compound, system, method, remark, result
"Si(111) with a full layer of H, one on each top Si atom", "etch step (*Si)3SiF + HF(g) + NH3(g) → (*Si)2SiF2 + *SiH + NH3(g) (HF breaking the Si-Si back bond, with NH3 as the proton's relay), 1.15 nm² cell", r²SCAN+rVV10, not checked against measurements, "co-adsorption energy of both molecules before reaction (negative if bound) -0.96 eV; energy of the separated products relative to the separated reactants -0.65 eV; energy of the adsorbed products relative to the separated reactants, before desorption -0.94 eV; energy to desorb the gaseous product 0.29 eV"
α-cristobalite SiO2(101) surface with a single-silanol density of 4.9 nm⁻², "reaction O-MoOCl3* + H2O + H2O → O-MoOCl2(OH)* + HCl + H2O (co-reactant's ligand exchange; following O-H* + MoOCl4 → O-MoOCl3* + HCl; the grafted Mo is bonded to one O of the surface), 1.63 nm² cell", ωB97M-V//r²SCAN+rVV10, not checked against measurements, "co-adsorption energy of both molecules before reaction, negative if bound -1.31 eV; reaction energy with both reactants and products at infinite separation 0.26 eV; overall reaction energy at the best site found, separated reactants to separated products -0.15 eV"
Ge(100)-(2×1):H with one H per dimer atom, "etch step (*Ge)GeF3 + HF(g) + HF(g) → *GeH + GeF4(g) + HF(g) (HF breaking the last Ge-Ge back bond, with a second HF as the proton's relay; once the site has reacted with 2 HF), 1.28 nm² cell", r²SCAN+rVV10, not checked against measurements, co-adsorption energy of the two reactant molecules (negative if bound) -0.84 eV; energy of the separated products relative to the separated reactants for the best site found 0.47 eV
β-phase Si3N4 (0001) surface functionalized with NH2 at 6.0 groups/nm² and NH at 6.0 groups/nm², "etch step (*N)2(*NH)Si(CH3) + HF(g) + H2O(g) → (*N)2(*NH)SiF + CH4(g) + H2O(g) (HF replacing CH3, with H2O as the proton's relay), 1.50 nm² cell", HSE06-D3(BJ)//r²SCAN+rVV10, not checked against measurements, "co-adsorption energy of the two reactant molecules (negative if bound) -1.24 eV; E_rxn (non-interacting products minus non-interacting reactants) -1.67 eV; reaction energy ΔEr (free reactants to adsorbed products, desorption excluded) -2.11 eV; ΔE_des for removal of both gas-phase products 0.44 eV"
"Si0.5Ge0.5(100)-(2×1) surface, each dimer atom capped by one H", "etch step (*Si)2(*SiH)GeF + HF(g) + H2O(g) → (*Si)2GeF2 + *SiH2 + H2O(g) (HF breaking the Ge-Si dimer bond, with H2O as the proton's relay), at a site where one Ge atom starts bonded to F at 1.76, Si at 2.40, Si at 2.41, Si at 2.45 Å, 1.22 nm² cell", rev-vdW-DF2//r²SCAN+rVV10, not checked against measurements; one random arrangement of the alloy, "co-adsorption energy of both molecules before reaction (negative if bound) -0.90 eV; energy of the separated products relative to the separated reactants -0.64 eV; energy of the adsorbed products relative to the separated reactants, before desorption -0.90 eV; energy to desorb the gaseous product 0.26 eV"